First-principles data

PBEsol run on CaIrPb2 (space group Cmcm), (001)-plane biaxial strain: +2% finished: density of states within about 0.2 eV of the Fermi level = 0.505 states/eV per atom, energy relative to the unstrained cell = 4.114 meV/atom, mean in-plane stress, positive in tension = 1.402 GPa
PET-OMat-S (machine-learned potential) run on ordered In0.6Ga0.4Sb0.8As0.2 (space group I-4m2) finished: bulk modulus = 41 GPa